Hg5ZnSeTe5 (P1), As substituting for Te (site 4 of 5), 1 in 15; r2SCAN-L; calculated E$_{gap}$ (HOMO-LUMO) 0.000 eV
chalcopyrite CuInSe$_2$, Te atom occupying an In lattice site, 1 out of 8; r²SCAN; calculated E$_{gap}$ (HOMO-LUMO) 0.000 eV
In4AsSb3 (I-42m), neutral As vacancy, 32-atom cell; r²SCAN; calculated E$_{gap}$ (HOMO-LUMO) 0.000 eV
MgCu2SiS4 (Pmn21), Ru substituting for Si, 1 in 4; HSE06; calculated E$_{gap}$ (HOMO-LUMO) 1.574 eV
monoclinic Ga$_2$Se$_3$, Cr atom occupying a Ga lattice site (site 2 of 2), 1 out of 12; r²SCAN; calculated E$_{gap}$ (HOMO-LUMO) 0.559 eV
tetragonal ScSi$_2$NbO$_8$ (I$\bar{4}$), Ga atom occupying a Si lattice site (site 2 of 2), 1 out of 4; DD-RSH-CAM; calculated E$_{gap}$ (HOMO-LUMO) 0.000 eV; net spin magnetic moment per cell 1 Bohr magnetons; highest spin moment of any atom 0.304 Bohr magnetons
monoclinic LiH$_3$NI (P2$_1$), neutral vacant H site (site 1 of 3), supercell of 24 atoms; PBE0; calculated E$_{gap}$ (HOMO-LUMO) 3.348 eV; net spin magnetic moment per cell 1 Bohr magnetons
Y3AlC (Pm-3m), Hg substituting for Al, 1 in 8; r2SCAN+D3(BJ); calculated E$_{gap}$ (HOMO-LUMO) 0.000 eV
kesterite-type Cu$_2$ZnSnS$_4$, W atom occupying a Sn lattice site, 1 out of 4; r²SCAN; calculated E$_{gap}$ (HOMO-LUMO) 0.170 eV
post-perovskite NaZnF$_3$ (Cmcm), neutral vacant Na site, supercell of 30 atoms; HSE06; calculated E$_{gap}$ (HOMO-LUMO) 0.000 eV; highest spin moment of any atom 0.094 Bohr magnetons
spinel GeCu2O4 (I41/amd), Ru substituting for Cu, 1 in 8; HSE06; calculated E$_{gap}$ (HOMO-LUMO) 0.572 eV; net spin magnetic moment per cell 1 Bohr magnetons; highest spin moment of any atom 1.702 Bohr magnetons
Ruddlesden-Popper Ba$_2$SnO$_4$ (I4/mmm), Ir atom occupying a Sn lattice site, 1 out of 5; HSE06; calculated E$_{gap}$ (HOMO-LUMO) 1.682 eV; net spin magnetic moment per cell 1 Bohr magnetons; highest spin moment of any atom 0.684 Bohr magnetons
cubic C (Fd$\bar{3}$m), substitutional Ni, 1 out of 54; HSE06; calculated E$_{gap}$ (HOMO-LUMO) 0.000 eV
TlSe-type In$_{0.5}$Ga$_{0.5}$Te, Be atom occupying a Ga lattice site, 1 out of 8; BEEF-vdW; calculated E$_{gap}$ (HOMO-LUMO) 0.000 eV
In4P3As (P3m1), Sn substituting for In (site 4 of 8), 1 in 24; WC; calculated E$_{gap}$ (HOMO-LUMO) 0.000 eV
triclinic K$_2$Mo$_2$O$_7$ (P$\bar{1}$), N atom occupying an O lattice site (site 3 of 7), 1 out of 28; LDA; calculated E$_{gap}$ (HOMO-LUMO) 0.788 eV
monoclinic In$_2$Ga$_4$As$_5$Sb (Pm), Sn atom occupying a Ga lattice site (site 1 of 4), 1 out of 8; PBEsol; calculated E$_{gap}$ (HOMO-LUMO) 0.000 eV
In6AlPSb6 (P1), Cd substituting for In (site 3 of 3), 1 in 12; PBEsol; calculated E$_{gap}$ (HOMO-LUMO) 0.000 eV
monoclinic LaGaSbBi (P2$_1$), Sn atom occupying a Bi lattice site, 1 out of 8; HSE06; calculated E$_{gap}$ (HOMO-LUMO) 0.000 eV
Li4Ca2MgSi2N6 (C2/m), Bi substituting for Si, 1 in 4; GW (G0W0@HSE06); calculated E$_{gap}$ (HOMO-LUMO) 2.041 eV
triclinic Ca$_2$NiTe$_4$O$_{10}$Cl$_2$ (P$\bar{1}$), Bi atom occupying a Te lattice site (4-fold site), 1 out of 8; r²SCAN; calculated E$_{gap}$ (HOMO-LUMO) 0.659 eV
orthorhombic ZnSiN$_2$ (Pna2$_1$), vanadium atom occupying a Si lattice site, 1 out of 8; PBEsol; calculated E$_{gap}$ (HOMO-LUMO) 0.185 eV
monoclinic In$_3$PAs$_2$ (P2$_1$), neutral vacant As site (site 1 of 2), supercell of 24 atoms; LDA; calculated E$_{gap}$ (HOMO-LUMO) 0.000 eV
tetragonal TiS$_2$ (I4$_1$/amd); WC; calculated E$_{gap}$ (HOMO-LUMO) 0.000 eV
monoclinic In$_4$N$_3$P (Pm), S atom occupying a N lattice site (site 2 of 3), 1 out of 12; r2SCAN+D3(BJ)-ATM; calculated E$_{gap}$ (HOMO-LUMO) 0.000 eV
trigonal Hf$_2$TiSSe$_5$ (P3m1), neutral vacant Hf site (next to 3 S and 3 Se), supercell of 36 atoms; vdW-DF-cx (remark: doubtful: the cells may differ in a second way, such as a distortion that only some of them made, so their differences needn't come from the stated change); calculated E$_{gap}$ (HOMO-LUMO) 0.165 eV
4H-Ge, substitutional S (site 1 of 2), 1 out of 32; HSE06; calculated E$_{gap}$ (HOMO-LUMO) 0.000 eV
monoclinic AgAuS (P2$_1$/m); LDA; calculated E$_{gap}$ (HOMO-LUMO) 0.177 eV
rhombohedral MgV$_2$ZrO$_6$ (R3); HSE06; calculated E$_{gap}$ (HOMO-LUMO) 2.230 eV; highest spin moment of any atom 1.662 Bohr magnetons
monoclinic LiSc$_2$RuO$_6$ (P2$_1$/c), Zr atom occupying a Sc lattice site, 1 out of 8; HSEsol (remark: not the ground state); calculated E$_{gap}$ (HOMO-LUMO) 1.103 eV; net spin magnetic moment per cell 11 Bohr magnetons; highest spin moment of any atom 1.786 Bohr magnetons
monoclinic Rb$_2$OsF$_2$Cl$_4$ (C2/m), neutral vacant Cl site, supercell of 36 atoms; TPSSh; calculated E$_{gap}$ (HOMO-LUMO) 0.784 eV; net spin magnetic moment per cell 9 Bohr magnetons; highest spin moment of any atom 2.286 Bohr magnetons
orthorhombic Ba$_2$Ta$_2$O$_7$ (Cmcm), K atom occupying a Ba lattice site (12-fold site), 1 out of 8; HSE06; calculated E$_{gap}$ (HOMO-LUMO) 0.000 eV